Simulation summary

* Li2AgSn (space group F-43m), grain-boundary-free, perfectly rough surfaces (p = 0), orientationally averaged: r²SCAN + a Boltzmann size-effect model (remark: not checked against measurements; its bulk resistivity comes from a calculation that missed its lab check) electrical resistivity at T = 295 K for a square cross-section interconnect line with 5 nm width 32.6 μΩ·cm, electrical resistivity at T = 295 K for a square cross-section interconnect line with 10 nm width 20.7 μΩ·cm, electrical resistivity at T = 295 K for a square cross-section interconnect line with 20 nm width 14.7 μΩ·cm, electrical resistivity at T = 295 K for a square cross-section interconnect line with 50 nm width 11.1 μΩ·cm